| crystal | symmetry | functional | magnetic moment [μB per atom] |
|---|---|---|---|
| Mn2AlSi | I4/mmm | PBEsol | 0.98 |
| URhIn | P-62m | PBEsol+SOC | 0.48 |